Calculated properties

With r²SCAN+U, we obtain for Cr2GeO6 (space group P42/mnm) a B_0 of 250 GPa. Calculations on monoclinic Ba2BiTaO6 with MPB, on r²SCAN with the gap of HSE06 yield a smallest centre-to-centre separation of a waveguide pair at λ = 633 nm of 880 nm.